Sb2S2Te in R3m by r²SCAN+rVV10 => heat of formation -0.3 eV per atom